DFT results

the reaction MoCl5* → MoCl4* + Cl* on Mo(110) precovered with 5.3 H per nm² (1.12 nm² cell) was studied in RPBE//rev-vdW-DF2 (remark: it may split as it lands; further bonds break past the saddle; the top lies below the separated reactants or products), where its E_TS − E_IS, with the adsorbed reactant as initial state equals -0.02 eV.